Calculated properties

formula & case & functional & remark & binding energy with an adjacent palladium vacancy, positive when binding is favorable [eV] \\
\hline
Hf_Pd in a-Pd$_{80}$Si$_{20}$ & site average & PBEsol on r²SCAN geometries & not checked against measurements; a learned potential made the glass; some hops differ from the host atom's; sites were chosen for an easy hop of the host's atom & 0.02 \\